ScInGa2O6 in R3, No. 146, uniaxial [1-100] strain of -2% by DFT-PBEsol => strain energy 3.191 meV/atom, tension-positive uniaxial stress -4.565 GPa
ordered HfSn0.5Ge0.5O4 in Immm, No. 71, biaxially strained by -2.4% in the (001) plane by DFT-PBE => largest Sn–ligand distance in the first coordination shell 2.096 Å, lattice strain perpendicular to the (001) planes 0.639 %
tin dibromide (SnBr2), 2D sheet by PW91 (remark: without LO-TO splitting) => ω_max(Γ) 157 cm-1
wurtzite magnesium telluride by revPBE => shear modulus (VRH average) 12.29 GPa, modulus of elasticity (Hill average) 32.70 GPa, elastic modulus C11 49.73 GPa, elastic modulus C12 25.62 GPa, elastic modulus C13 21.18 GPa
LiVF5 in C2/c, spins ferromagnetic by DFT-PBEsol => c-axis length 7.443 Å, crystallographic density D_x 2.881 g/cm³, average nearest-neighbor distance ⟨d_NN⟩ 1.837 Å, angle β between the conventional lattice vectors a and c 117.7 deg
YSc2In2N5 in Imm2, No. 44 by PET-MAD-S 1.6 (machine-learned potential) => V/N 12.5 Å^3/atom
AlTaC2 in P3m1, No. 156 by DFT-PBEsol => crystallographic density D_x 8.113 g/cm³, average nearest-neighbor distance ⟨d_NN⟩ 2.054 Å, lattice parameter a 3.520 Å, c-axis length 8.847 Å, average distance from the Ta site to its first coordination shell 2.097 Å
ordered K0.5Na0.5Pt2Se1.5S1.5 in Cm, No. 8, biaxially strained by +0.8% in the (001) plane by DFT-PBE (remark: doubtful) => average electron effective mass 0.41 m₀